Calculated properties

Q: What does r2SCAN give for Co5O8 (F-43m)?
A: The largest atomic moment is 2.64 μB, the magnetisation is 0.46 T, the size of the spin polarisation at Fermi level is 100 % and the lead of parallel spins over the best other order is 54 meV per magnetic atom.

Task: estimate the r2SCANh result for Mg16SbS15 (Fmm2) (remark: the magnetic order is undecided).
Answer: largest atomic moment 0.27 μB, magnetisation 0.02 T and lead of parallel spins over the best other order 0.0 meV per magnetic atom

Task: estimate the r2SCAN+rVV10 result for Sn2CuLa3 (Pnma).
Answer: largest atomic moment 0.23 μB, magnetisation 0.12 T, size of the spin polarisation at Fermi level 67 % and lead of parallel spins over the best other order 10 meV per magnetic atom

Q: What does r2SCAN+rVV10 give for Ru2SrBa3O9 (C2/c)?
A: The largest atomic moment is 1.42 μB, the magnetisation is 0.00 T and the lead of parallel spins over the best other order is -61 meV per magnetic atom.

Task: estimate the r2SCAN result for Mo2In18NiO36 (P1) (remark: the magnetic order is undecided).
Answer: largest atomic moment 0.61 μB, magnetisation 0.03 T and lead of parallel spins over the best other order 0.0 meV per magnetic atom

Task: estimate the r2SCAN result for double perovskite OsZnBa2O6.
Answer: largest atomic moment 0.89 μB, magnetisation 0.18 T, size of the spin polarisation at Fermi level 100 % and lead of parallel spins over the best other order 23 meV per magnetic atom

Task: estimate the r2SCAN result for ThMnAl (Imma).
Answer: largest atomic moment 3.75 μB, magnetisation 0.00 T, size of the spin polarisation at Fermi level 0.00 % and lead of parallel spins over the best other order -72 meV per magnetic atom

Q: What does r2SCAN give for Co3Ni9P4 (P1)?
A: The largest atomic moment is 1.74 μB, the magnetisation is 0.00 T, the size of the spin polarisation at Fermi level is 0.00 % and the lead of parallel spins over the best other order is -6 meV per magnetic atom.

Task: estimate the r2SCAN result for Co3FeGe (Cmcm).
Answer: largest atomic moment 3.02 μB, magnetisation 1.54 T, size of the spin polarisation at Fermi level 37 % and lead of parallel spins over the best other order 111 meV per magnetic atom

Task: estimate the r2SCANh result for SnTi16Zn15O48 (R3) (remark: the magnetic order is undecided).
Answer: largest atomic moment 0.62 μB and magnetisation 0.03 T

Task: estimate the r2SCAN result for Fe6Ge2B (P-62m).
Answer: largest atomic moment 2.51 μB, magnetisation 1.56 T, size of the spin polarisation at Fermi level 72 % and lead of parallel spins over the best other order 38 meV per magnetic atom

Q: What does r2SCAN give for AuW23N48 (P1) (remark: the magnetic order is undecided)?
A: The largest atomic moment is 0.60 μB, the magnetisation is 0.02 T and the lead of parallel spins over the best other order is 1 meV per magnetic atom.

Task: estimate the r2SCANh result for VIr7N16 (P1) (remark: the magnetic order is undecided).
Answer: largest atomic moment 0.95 μB, magnetisation 0.00 T and lead of parallel spins over the best other order -9 meV per magnetic atom

Task: estimate the r2SCAN+rVV10 result for gadolinium oxynitrate (GdO(NO3)) (Aem2).
Answer: largest atomic moment 6.84 μB, magnetisation 0.00 T and lead of parallel spins over the best other order -4 meV per magnetic atom

Task: estimate the r2SCAN result for Mo2ScO6 (P42/mnm).
Answer: largest atomic moment 0.85 μB, magnetisation 0.34 T, size of the spin polarisation at Fermi level 100 % and lead of parallel spins over the best other order 34 meV per magnetic atom

Task: estimate the r2SCAN result for HgGd2S4 (I-42d).
Answer: largest atomic moment 6.96 μB, magnetisation 0.00 T and lead of parallel spins over the best other order -1 meV per magnetic atom

Task: estimate the r2SCAN+rVV10 result for FeY6Sb2 (P-62m).
Answer: largest atomic moment 2.73 μB, magnetisation 0.03 T, size of the spin polarisation at Fermi level 6 % and lead of parallel spins over the best other order 56 meV per magnetic atom

Q: What does r2SCAN give for Al7Sc8CoF48 (R-3) (remark: the magnetic order is undecided)?
A: The largest atomic moment is 3.13 μB, the magnetisation is 0.06 T and the lead of parallel spins over the best other order is 0.0 meV per magnetic atom.

Task: estimate the r2SCAN result for Mo2VO6 (P42/mnm).
Answer: largest atomic moment 1.14 μB, magnetisation 0.00 T, size of the spin polarisation at Fermi level 0.00 % and lead of parallel spins over the best other order -21 meV per magnetic atom

Q: What does r2SCAN give for Fe2Mn13 (P-421m)?
A: The largest atomic moment is 3.59 μB, the magnetisation is 0.01 T and the size of the spin polarisation at Fermi level is 16 %.

Task: estimate the r2SCAN result for RhCe2Ge3 (Pmm2).
Answer: largest atomic moment 0.90 μB, magnetisation 0.08 T, size of the spin polarisation at Fermi level 19 % and lead of parallel spins over the best other order -24 meV per magnetic atom

Task: estimate the r2SCAN result for MnPd3Cu4 (P4/mmm).
Answer: largest atomic moment 4.07 μB, magnetisation 0.50 T, size of the spin polarisation at Fermi level 12 % and lead of parallel spins over the best other order 12 meV per magnetic atom

Task: estimate the r2SCAN result for Mn2LiN3 (Cmc21).
Answer: largest atomic moment 2.55 μB, magnetisation 0.00 T, size of the spin polarisation at Fermi level 0.00 % and lead of parallel spins over the best other order -12 meV per magnetic atom

Task: estimate the r2SCAN+U+rVV10 result for MoTaCa2O6 (P21/c).
Answer: largest atomic moment 1.69 μB, magnetisation 0.00 T and lead of parallel spins over the best other order -15 meV per magnetic atom